## HgIr$_{2}$O$_{6}$ (space group P$\bar{3}$1m, no. 162), neutral v$_{Ir}$, 27-atom cell
DFT (PBEsol) results
remark: doubtful: two programs disagree under PBEsol
net spin magnetisation per cell: 0.001 μ_B

## ZnCN$_{2}$ (space group I$\bar{4}$2d, no. 122), Hg$_{Zn}$, 1 in 12
HSE06 hybrid DFT results
energy of substitution: 2.45 eV

## RhIn$_{3}$Na$_{4}$Se$_{8}$ (space group R$\bar{3}$m, no. 166)
HSE06 hybrid DFT results
remark: doubtful
harmonic average of the effective mass of holes over crystal directions: 0.932 m0

## Pt$_{2}$YLa(010) surface (space group Amm2, no. 38), 5.7 Å film
DFT (PBEsol) results
work function Φ: 3.40 eV

## Mo$_{2}$WTaN$_{4}$ (space group P$\bar{3}$m1, no. 164), neutral H$_{i}$, 32-atom cell, from the pure elements
DFT-LDA results
remark: doubtful: it includes the strain energy of another functional's geometry
defect formation energy: 1.16 eV

## B-Nb2O5 (space group C2/c)
r2SCAN meta-GGA results
harmonic average of the effective mass of holes over crystal directions: 3.258 m0

## Ni$_{6}$RhFe (space group P4/mmm, no. 123)
r2SCAN+rVV10 results
average DOS within approximately ±0.4 eV of the Fermi level: 0.966 states/eV per atom
spin polarisation of the electronic states near the Fermi level: -67.88 %
highest spin moment of any atom: 3.206 μ_B

## TaNbW2Se8 (space group P3m1), Mo substituting for W (site 2 of 2), 1 in 8
HSE06 hybrid DFT results
remark: doubtful: the cells may differ in a second way, such as a distortion that only some of them made, so their differences needn't come from the stated change
average DOS within approximately ±0.4 eV of the Fermi level: 0.291 states/eV per atom

## CuMg$_{2}$(010) surface (space group Fddd, no. 70), 4.5 Å film
DFT (PBEsol) results
average DOS within approximately ±0.2 eV of the Fermi level: 0.496 states/eV per atom

## Sc$_{2}$Ba$_{3}$O$_{7}$ (space group I4/mmm, no. 139)
HSE06 hybrid DFT results
remark: doubtful: a missing or small moment may come from starting with too little spin, or none
average DOS within approximately ±0.4 eV of the Fermi level: 0.749 states/eV per atom

## Sc3Pd4Ag (space group R-3m), La substituting for Sc (8-fold site), 1 in 12
r2SCAN meta-GGA results
cell length a: 4.657 Å
lattice constant c: 22.58 Å
average of the 8 shortest interatomic distances from the doping site: 2.909 Å
per-atom volume change ΔV/V$_{0}$: 2.515 %

## Mg2Y3Al (space group P-3m1), Cd substituting for Mg, 1 in 12
optB88-vdW results
remark: doubtful: it includes the strain energy of another functional's geometry
energy of substitution: -0.50 eV